Computed values

r²SCAN predicts that a neutral Au vacancy (site 4 of 4) in AuAgIn (P3m1) (48-atom cell) (remark: doubtful) has an average DOS within approximately ±0.4 eV of the Fermi level of 0.278 states/eV per atom.